First-principles data

Within r²SCAN + harmonic transition-state theory, N_i migration in trimolybdenum silicide (Mo3Si) (#223) (NH3/H2 atmosphere at 1 bar per gas, treated as a dilute solid solution with no compound precipitation) (remark: not checked against measurements) is found to have a log₁₀ of the permeability Φ (atoms m⁻¹ s⁻¹) at 100 °C of -27.0, a log₁₀ of the permeability Φ (atoms m⁻¹ s⁻¹) at 400 °C of -4.3 and a log₁₀ of the permeability Φ (atoms m⁻¹ s⁻¹) at 800 °C of 6.5.

Within PBEsol + harmonic transition-state theory on rescaled r²SCAN geometries and vibrations, Cl_i migration in tungsten monocarbide (WC) (#187) (Cl replacing C at rest, the C atom expelled, fastest diffusion direction, almost isotropic, under 1 bar of Cl2 gas, ideal dilute solution, no compound phase) (remark: not checked against measurements; the small cell strains the interstitial, raising its energy; the small cell strains the saddle, raising its energy; a lower path may have been missed) is found to have a log₁₀ of the permeability Φ (atoms m⁻¹ s⁻¹) at 100 °C of -157.1, a log₁₀ of the permeability Φ (atoms m⁻¹ s⁻¹) at 400 °C of -79.2 and a log₁₀ of the permeability Φ (atoms m⁻¹ s⁻¹) at 800 °C of -43.0.

S_i migration in zirconium(III) nitride (ZrN) (#225) (ground state S on a N site with the N atom pushed out, 1 bar S2, dilute limit, no compound formation) was studied in r²SCAN + harmonic transition-state theory (remark: not checked against measurements; the lowest interstitial has a host atom off its site, which may take a high barrier to reach; in the undisturbed crystal it would dissolve less, bind to vacancies much more strongly and perhaps move faster; the small cell strains the interstitial, raising its energy; the small cell strains the saddle, raising its energy; a lower path may have been missed), where its log₁₀ of the permeability Φ (atoms m⁻¹ s⁻¹) at 100 °C equals -89.1, its log₁₀ of the permeability Φ (atoms m⁻¹ s⁻¹) at 400 °C equals -41.7 and its log₁₀ of the permeability Φ (atoms m⁻¹ s⁻¹) at 800 °C equals -19.6.

Within RPBE + harmonic transition-state theory on rescaled r²SCAN geometries and vibrations, Br migration by the interstitial mechanism in Pt (Fm-3m) (under 1 bar of Br2, as if the solution stayed dilute and no compound formed) (remark: not checked against measurements; run without spin, though r2SCAN would give the crystal moments; the small cell strains the interstitial, raising its energy; the small cell strains the saddle, raising its energy) is found to have a log₁₀ of the permeability Φ (atoms m⁻¹ s⁻¹) at 100 °C of -77.7, a log₁₀ of the permeability Φ (atoms m⁻¹ s⁻¹) at 400 °C of -35.3 and a log₁₀ of the permeability Φ (atoms m⁻¹ s⁻¹) at 800 °C of -15.6.

Within RPBE + harmonic transition-state theory on rescaled r²SCAN geometries and vibrations, C_i migration in Ta4N3 (#139) (C pushing N off its site, fastest direction lying in (001), partial pressures of CH4 and H2 both 1 bar, treated as dilute with compound formation neglected) (remark: not checked against measurements; a lower path may have been missed) is found to have a log₁₀ of the permeability Φ (atoms m⁻¹ s⁻¹) at 100 °C of -36.4.

Within r²SCAN+rVV10 + harmonic transition-state theory on rescaled r²SCAN geometries and vibrations, C_i migration in hafnium metal (Hf) (#194) (approximately isotropic, value for the fastest direction, CH4 and H2 at 1 bar each, hypothetical dilute solid solution with no compound phases) (remark: the same calculation in r2SCAN missed its lab check on diffusivities; beyond the dilute limit, so only a formal value) is found to have a log₁₀ of the permeability Φ (atoms m⁻¹ s⁻¹) at 100 °C of 6.9, a log₁₀ of the permeability Φ (atoms m⁻¹ s⁻¹) at 400 °C of 16.4 and a log₁₀ of the permeability Φ (atoms m⁻¹ s⁻¹) at 800 °C of 21.1.

Within r²SCAN+rVV10 + harmonic transition-state theory on rescaled r²SCAN geometries and vibrations, O_i migration in TiTaN2 (#141) (oxygen substitutes for and ejects a lattice nitrogen atom during migration, along [001], where diffusion is fastest, exposed to H2O and H2 at 1 bar each, hypothetical dilute solid solution with no compound formed) (remark: not checked against measurements; the real crystal is probably full of vacancies, unlike this ideal one; one saddle of the network is mostly a move of host atoms, with an assumed prefactor) is found to have a log₁₀ of the permeability Φ (atoms m⁻¹ s⁻¹) at 100 °C of -35.4, a log₁₀ of the permeability Φ (atoms m⁻¹ s⁻¹) at 400 °C of -10.7 and a log₁₀ of the permeability Φ (atoms m⁻¹ s⁻¹) at 800 °C of 0.8.

Within r²SCAN + harmonic transition-state theory, P_i migration in elemental tantalum (Ta) (#229) (PH3/H2 atmosphere at 1 bar per gas, treated as a dilute solid solution with no compound precipitation) (remark: not checked against measurements; beyond the dilute limit, so only a formal value) is found to have a log₁₀ of the permeability Φ (atoms m⁻¹ s⁻¹) at 100 °C of 9.3, a log₁₀ of the permeability Φ (atoms m⁻¹ s⁻¹) at 400 °C of 15.7 and a log₁₀ of the permeability Φ (atoms m⁻¹ s⁻¹) at 800 °C of 18.8.

C_i migration in tantalum disilicide (TaSi2) (#180) (along the [001] axis of most rapid transport, exposed to CH4 and H2 at 1 bar each, treated as a dilute solid solution with no compound precipitation) was studied in PBEsol + harmonic transition-state theory on rescaled r²SCAN geometries and vibrations (remark: not checked against measurements), where its log₁₀ of the permeability Φ (atoms m⁻¹ s⁻¹) at 100 °C equals -39.0, its log₁₀ of the permeability Φ (atoms m⁻¹ s⁻¹) at 400 °C equals -9.4 and its log₁₀ of the permeability Φ (atoms m⁻¹ s⁻¹) at 800 °C equals 4.6.

I migration by the interstitial mechanism in Ni3Al (Pm-3m) (at rest I takes a site of Al and pushes that atom out, under 1 bar each of HI and H2, as if the solution stayed dilute and no compound formed) was studied in r²SCAN + harmonic transition-state theory (remark: not checked against measurements; run without spin, though r2SCAN would give the crystal moments; the lowest interstitial has a host atom off its site, which may take a high barrier to reach; in the undisturbed crystal it would dissolve less, bind to vacancies much more strongly and perhaps move faster; the small cell strains the interstitial, raising its energy; the small cell strains the saddle, raising its energy; one saddle of the network is mostly a move of host atoms, with an assumed prefactor; reaching this path from the most stable site may cost more), where its log₁₀ of the permeability Φ (atoms m⁻¹ s⁻¹) at 100 °C equals -90.6, its log₁₀ of the permeability Φ (atoms m⁻¹ s⁻¹) at 400 °C equals -42.7 and its log₁₀ of the permeability Φ (atoms m⁻¹ s⁻¹) at 800 °C equals -20.5.

Within r²SCAN + harmonic transition-state theory, Br migration by the interstitial mechanism in TaC (Fm-3m) (at rest Br takes a site of C and pushes that atom out, under 1 bar each of HBr and H2, as if the solution stayed dilute and no compound formed) (remark: not checked against measurements; the small cell strains the interstitial, raising its energy; the small cell strains the saddle, raising its energy; a lower path may have been missed) is found to have a log₁₀ of the permeability Φ (atoms m⁻¹ s⁻¹) at 100 °C of -194.3, a log₁₀ of the permeability Φ (atoms m⁻¹ s⁻¹) at 400 °C of -100.3 and a log₁₀ of the permeability Φ (atoms m⁻¹ s⁻¹) at 800 °C of -56.6.

Within RPBE + harmonic transition-state theory on rescaled r²SCAN geometries and vibrations, B_i migration in Ti2AlN (#194) (fastest diffusion direction, in the (001) plane, p(B2H6) = p(H2) = 1 bar, assuming a dilute solution and no compound formation) (remark: not checked against measurements; beyond the dilute limit, so only a formal value) is found to have a log₁₀ of the permeability Φ (atoms m⁻¹ s⁻¹) at 800 °C of 18.5.

Within PBEsol + harmonic transition-state theory on rescaled r²SCAN geometries and vibrations, O_i migration in niobium(III) nitride (NbN) (#187) (along the [001] axis of most rapid transport, exposed to H2O and H2 at 1 bar each, treated as a dilute solid solution with no compound precipitation) (remark: not checked against measurements; a lower path may have been missed) is found to have a log₁₀ of the permeability Φ (atoms m⁻¹ s⁻¹) at 100 °C of -56.7, a log₁₀ of the permeability Φ (atoms m⁻¹ s⁻¹) at 400 °C of -22.4 and a log₁₀ of the permeability Φ (atoms m⁻¹ s⁻¹) at 800 °C of -6.4.

B_i migration in vanadium metal (V) (#229) (B2H6/H2 atmosphere at 1 bar per gas, treated as a dilute solid solution with no compound precipitation) was studied in RPBE + harmonic transition-state theory on rescaled r²SCAN geometries and vibrations (remark: the same calculation in r2SCAN missed its lab check on diffusivities; run without spin, though r2SCAN would give the crystal moments; beyond the dilute limit, so only a formal value), where its log₁₀ of the permeability Φ (atoms m⁻¹ s⁻¹) at 100 °C equals 19.1, its log₁₀ of the permeability Φ (atoms m⁻¹ s⁻¹) at 400 °C equals 23.2 and its log₁₀ of the permeability Φ (atoms m⁻¹ s⁻¹) at 800 °C equals 25.2.

Within RPBE + harmonic transition-state theory on rescaled r²SCAN geometries and vibrations, S_i migration in elemental ruthenium (Ru) (#194) (parallel to the (001) plane, where diffusion is fastest, p(S2) = 1 bar, dilute limit, compound formation neglected) (remark: not checked against measurements; the small cell strains the interstitial, raising its energy; the small cell strains the saddle, raising its energy) is found to have a log₁₀ of the permeability Φ (atoms m⁻¹ s⁻¹) at 100 °C of -40.6, a log₁₀ of the permeability Φ (atoms m⁻¹ s⁻¹) at 400 °C of -14.8 and a log₁₀ of the permeability Φ (atoms m⁻¹ s⁻¹) at 800 °C of -2.8.

Cl_i migration in vanadium(III) nitride (VN) (#187) (in its stable configuration Cl displaces N and occupies its site, along [001], where diffusion is fastest, HCl and H2 partial pressures of 1 bar each, dilute limit assumed, compound formation neglected) was studied in r²SCAN+rVV10 + harmonic transition-state theory on rescaled r²SCAN geometries and vibrations (remark: not checked against measurements; the lowest interstitial has a host atom off its site, which may take a high barrier to reach; in the undisturbed crystal it would dissolve less, bind to vacancies much more strongly and perhaps move faster; the small cell strains the interstitial, raising its energy; the small cell strains the saddle, raising its energy; one saddle of the network is mostly a move of host atoms, with an assumed prefactor; a lower path may have been missed), where its log₁₀ of the permeability Φ (atoms m⁻¹ s⁻¹) at 100 °C equals -181.8, its log₁₀ of the permeability Φ (atoms m⁻¹ s⁻¹) at 400 °C equals -93.1 and its log₁₀ of the permeability Φ (atoms m⁻¹ s⁻¹) at 800 °C equals -51.8.

F_i migration in niobium diboride (NbB2) (#191) (fastest diffusion direction, in the (001) plane, p(HF) = p(H2) = 1 bar, assuming a dilute solution and no compound formation) was studied in RPBE + harmonic transition-state theory on rescaled r²SCAN geometries and vibrations (remark: not checked against measurements; the real crystal is probably full of vacancies, unlike this ideal one), where its log₁₀ of the permeability Φ (atoms m⁻¹ s⁻¹) at 100 °C equals -75.4, its log₁₀ of the permeability Φ (atoms m⁻¹ s⁻¹) at 400 °C equals -34.2 and its log₁₀ of the permeability Φ (atoms m⁻¹ s⁻¹) at 800 °C equals -14.9.